DFT results

| crystal | space group | functional | lowest zone-center optical phonon frequency (negative if imaginary) [cm-1] | electron-phonon interaction constant lambda | electronic mean free path at room temperature [nm] |
|---|---|---|---|---|---|
| Mo2Al | Cmcm | DFT-PBEsol | 113.2 | 0.451 | 5.969 |